1. Rh2TiHf3 (P4mm): HSE elastic constant C33 212.8 GPa, elastic constant C44 84.54 GPa, Poisson's ratio (Hill average) 0.303, longitudinal speed of sound in a polycrystal 4.571 km/s, transverse speed of sound in a polycrystal 2.429 km/s, elastic Debye temperature 309.6 K
2. YFClI (R3m): HSE06+D3(BJ) elastic constant C33 35.56 GPa, elastic constant C44 9.12 GPa, Poisson's ratio (Hill average) 0.284